| Compound | System | Functional | Remark | Estimated kinetic energy of outward center-of-mass motion of escaped HfF3(OH) for a recoil of 17.62 eV [eV] | Estimated kinetic energy of outward center-of-mass motion of escaped HfF3(OH) for a recoil of 29.37 eV [eV] |
|---|---|---|---|---|---|
| fluorinated monoclinic HfO2(001), with 7.6 bridging F per nm², then modified (added HF: 0.9 per nm²) | recoil ejection of HfF from the surface, kick along the outward surface normal applied to HfF as a unit, 4 Hf-O and 2 Hf-F surface bonds, Hf 1.74 Å beneath the topmost atom, 1.06 nm² supercell, T = 0 K | r2SCAN molecular dynamics | not checked against measurements | 6.46 | 17.48 |